{"formula": "α-cristobalite SiO2(101) with 4.9 single silanols per nm²", "case": "band of the bend of OH bonded to Hf and Si (one mode per cell) at the reacting site before the step O-HfCl3* + H2 → O-HfHCl2* + HCl (earlier: HfCl4 binds at O-H and loses Cl as HCl), 1.6 nm² cell", "xc": "rev-vdW-DF2", "remark": "not checked against measurements", "IR intensity per cell with the field normal to the surface [km/mol]": 100}